Calculated properties

1. ordered Ba0.5Sr0.5O4 [No. 5]: GGA-PBEsol average volume per atom 12.9 Å3/atom